First-principles data

When CaCoNiGe2 (I-4m2) is calculated with PBEsol, the C13 is 78.92 GPa, the C33 is 157.9 GPa, the C44 is 62.15 GPa, the maximum local spin moment is 0.552 Bohr magnetons, the E_MCA (positive: easy axis, negative: easy plane) is 0.001 meV/atom and the MCA energy density (+ easy axis, − easy plane) is 0.008 MJ/m³.
We ran PBEsol on Np2Rh2Al (P4/mbm) and found that its C13 is 125.7 GPa, its C33 is 179.9 GPa, its C44 is 37.73 GPa, its maximum local spin moment is 3.029 Bohr magnetons, its Poisson's ratio from the Hill-averaged bulk and shear moduli is 0.396 and its polycrystalline longitudinal sound velocity is 3.729 km s⁻¹.
When K4CdAs2 (R-3m) is calculated with PBEsol, the C13 is 7.40 GPa, the C33 is 38.44 GPa, the C44 is 4.92 GPa, the Poisson's ratio from the Hill-averaged bulk and shear moduli is 0.288, the polycrystalline longitudinal sound velocity is 3.147 km s⁻¹ and the aggregate shear-wave velocity VS is 1.716 km s⁻¹.
When Ba2SrS3 (P-3m1) is calculated with r2SCAN, the C13 is 32.86 GPa, the C33 is 76.70 GPa, the C44 is 36.07 GPa, the Poisson's ratio from the Hill-averaged bulk and shear moduli is 0.249, the polycrystalline longitudinal sound velocity is 4.563 km s⁻¹ and the aggregate shear-wave velocity VS is 2.637 km s⁻¹.
When HfV2In (P4/mmm) is calculated with PBEsol (remark: not the ground state; doubtful), the C13 is 121.4 GPa, the C33 is 161.7 GPa, the C44 is 87.34 GPa and the Poisson's ratio from the Hill-averaged bulk and shear moduli is 0.348.
When Co6NiGe4 (P3m1) is calculated with PBEsol, the C13 is 105.9 GPa, the C33 is 301.7 GPa, the C44 is 57.34 GPa, the maximum local spin moment is 1.041 Bohr magnetons, the Poisson's ratio from the Hill-averaged bulk and shear moduli is 0.344 and the polycrystalline longitudinal sound velocity is 5.628 km s⁻¹.
We ran r2SCAN on MgCu2SiSe4 (I-42m) and found that its C13 is 54.33 GPa, its C33 is 83.32 GPa, its C44 is 35.84 GPa, its Poisson's ratio from the Hill-averaged bulk and shear moduli is 0.327, its polycrystalline longitudinal sound velocity is 4.649 km s⁻¹ and its aggregate shear-wave velocity VS is 2.360 km s⁻¹.
When NaSrSbCl6 (P312) (at the lattice parameters of NaCaSbCl6) is calculated with PBEsol, the C13 is 18.06 GPa, the C33 is 25.33 GPa, the C44 is 8.85 GPa, the Poisson's ratio from the Hill-averaged bulk and shear moduli is 0.362, the polycrystalline longitudinal sound velocity is 3.368 km s⁻¹ and the aggregate shear-wave velocity VS is 1.565 km s⁻¹.
When VMoCo8 (P4/m) is calculated with PBEsol, the C13 is 192.5 GPa, the C33 is 333.8 GPa, the C44 is 164.9 GPa, the maximum local spin moment is 1.082 Bohr magnetons, the Poisson's ratio from the Hill-averaged bulk and shear moduli is 0.289 and the polycrystalline longitudinal sound velocity is 6.382 km s⁻¹.
When LuAgSe2 (P-421m) is calculated with r2SCAN, the C13 is 50.52 GPa, the C33 is 91.61 GPa, the C44 is 32.98 GPa, the Poisson's ratio from the Hill-averaged bulk and shear moduli is 0.297, the polycrystalline longitudinal sound velocity is 3.713 km s⁻¹ and the aggregate shear-wave velocity VS is 1.994 km s⁻¹.
When Pt2CoAl4 (P4/mmm) is calculated with PBEsol, the C13 is 140.5 GPa, the C33 is 216.3 GPa, the C44 is 79.26 GPa, the maximum local spin moment is 0.992 Bohr magnetons, the Poisson's ratio from the Hill-averaged bulk and shear moduli is 0.334 and the polycrystalline longitudinal sound velocity is 5.211 km s⁻¹.
We ran LDA on CaNiO (P42/mmc) (at the lattice parameters of CaNiN) (remark: doubtful: a control may not isolate what it is meant to, or may not be quite as described) and found that its C13 is 46.73 GPa.